LiLuO2 (I41/amd) / DFT-HSE06 / calculated least direct gap 5.90 eV
SnCdLi$_2$S$_4$ (#31) / HSE06+D3 / formation energy -1.0 eV/atom
defect chalcopyrite zinc gallium telluride, temperature: 300 / DFT-HSE06 / lattice thermal conductivity in its best direction at 300 K by the Boltzmann equation in HSE06 6.00 W/(m K) / mean lattice thermal conductivity with one isotope of each element at 300 K by the Boltzmann equation in HSE06 5.38 W/(m K) / share of the heat-carrying phonons' scattering that is by four-phonon collisions at 300 K by the Boltzmann equation in HSE06 8.7 % / free path beyond which half of the heat is carried at 300 K by the Boltzmann equation in HSE06 95.4 nm / lattice thermal conductivity along a at 300 K by the Boltzmann equation in HSE06 4.89 W/(m K) / lattice thermal conductivity along b at 300 K by the Boltzmann equation in HSE06 4.89 W/(m K)
magnesium orthogermanate (Mg$_2$GeO$_4$) (#36), gap: HSE06, wavelength: 420, thickness: 500 / r²SCAN with independent particles and HSE06's gap / spread of the onset of absorption between polarisations 0.41 eV / absorption coefficient at 420 nm 0.00 per μm / limiting solar efficiency of a film 500 nm thick 0.0 % / electronic permittivity by independent particles 3.17 / Abbe number 63.8
SnBeAg$_2$S$_4$ (#82) / an optimally tuned hybrid (PBE-based, with a spin-orbit correction) / calculated excess of the least direct gap over the band gap, by the optimally tuned hybrid 0.00 eV
ScCu2 (I4/mmm), (211) surface / DFT-r2SCAN / surface energy 1.7 J/m2
FeSrSbO$_6$ (#149) / DFT-r2SCAN / bulk modulus 107 GPa
GaMnV$_6$ (#200) / DFT-r2SCAN / formation energy -0.2 eV/atom
Os$_2$TaTi (#225) / G0W0 from r²SCAN / lifetime of electrons at 2 eV by G0W0 3.7 fs / inelastic mean free path of electrons at 2 eV by G0W0 1.7 nm / inelastic mean free path of electrons at 5 eV by G0W0 1.1 nm / lifetime of holes at 2 eV by G0W0 26.9 fs / inelastic mean free path of holes at 2 eV by G0W0 15.0 nm
CrTa$_2$B$_2$ (#127) / DFT-r2SCAN / ratio of the second-greatest to the greatest of the three principal plasma energies 0.88 / share of sunlight that a flat surface absorbs 43 % / transmittance of daylight through a film 10 nm thick 19.8 % / plasmonic quality −ε1/ε2 at 555 nm 0.00 / reflectance at 555 nm 53 % / contrast of the reflectance between polarisations at 555 nm 1 points
inverse trirutile Cr2WO6 (P42/mnm), (211) surface / r²SCAN+U / surface energy 1.5 J/m2
BaCaSn (Pnma), temperature: 300, bands: hse06, carriers: electrons, doping: 19 / strained cells' levels (r²SCAN, without spin-orbit coupling) / electrons' deformation potential 2.8 eV
monoclinic tungsten violet oxide / DFT-r2SCAN / magnetic moment 0.0 μB/atom
AuRh$_3$La$_4$ (#25) / DFT-r2SCAN / formation energy -0.8 eV/atom
VSeCl (#119) / DFT-r2SCAN / highest vibration at Γ, without the longitudinal shift 334 cm⁻¹ / share of the strongest infrared line in the strength of all 54 % / strength of the strongest infrared line 144 km/mol per formula unit / strength per volume of all the infrared lines 4.07 km/mol per Å³ / frequency of the strongest infrared line 240 cm⁻¹
V$_4$SrO$_{10}$ (#2) / DFT-r2SCAN (remark: the magnetic order is undecided) / largest atomic moment 0.56 μB / magnetisation 0.12 T / lead of parallel spins over the best other order 0.0 meV per magnetic atom
SnCdNa$_2$S$_4$ (#82), (112)-oriented surface / r²SCAN+rVV10 / surface energy 0.5 J/m2
CdMg$_3$S$_4$ (#31), (010)-oriented surface / DFT-r2SCAN / ionization potential 6.7 eV
HfTi2N4 (Pnma) / DFT-r2SCAN / bulk modulus 211 GPa
Sn$_3$Ca$_2$O$_8$ (#12) / DFT-r2SCAN / Debye mean of the sound speeds 3.47 km/s / highest sound speed in any direction 6.77 km/s / lowest sound speed in any direction 2.42 km/s / acoustic impedance of a polycrystal 31.5 MRayl / least lattice thermal conductivity at 300 K by Cahill's model 1.02 W/(m K)
Y$_6$TeO$_{12}$ (#148) / r²SCAN+rVV10 / formation energy -3.5 eV/atom
Ag2InGaO4 (P-3m1) / DFT-HSE06 / magnetic moment 0.0 μB/atom
SnIr$_2$Sb (#26) / r²SCAN+rVV10 / bulk modulus 158 GPa
Cu3GeS4 (I-42m) / G0W0 from r²SCAN / lifetime of electrons at 2 eV by G0W0 10.2 fs / inelastic mean free path of electrons at 2 eV by G0W0 2.6 nm / inelastic mean free path of electrons at 5 eV by G0W0 1.2 nm / lifetime of holes at 2 eV by G0W0 1.1 fs / inelastic mean free path of holes at 2 eV by G0W0 0.1 nm